First-principles data

Compound & Symmetry & Functional & Speed of sound (longitudinal, polycrystalline) [km/s] & Transverse wave speed c$_{T}$ in a polycrystalline solid [km/s] & Debye temperature Θ$_{D}$ from the average sound velocity [K] \\
\hline
ordered SrMgAg$_{2}$Al$_{1.5}$In$_{0.5}$ & Cm, no. 8 & DFT-PBEsol & 4.220 & 2.345 & 275.6 \\
Y$_{2}$Sc$_{2}$As$_{3}$S & Cmmm, no. 65 & DFT-PBEsol & 5.714 & 3.399 & 404.3 \\